crystal  symmetry  system  method  remark  formation energy [eV]
Sr3Ga3Ge2TaO14  P321  neutral Sr vacancy, 46-atom cell, from the pure elements  GAM  doubtful: it includes the strain energy of another functional's geometry  9.54